Computed values

## SrTa2O6 in Pnma, interstitial H
the study of a defect (r2SCAN, against HSE06's band edges) results
E$_{f}$(defect) at E$_{F}$ = (E$_{V}$ + E$_{C}$)/2 for the most favorable chemical potentials: -0.34 eV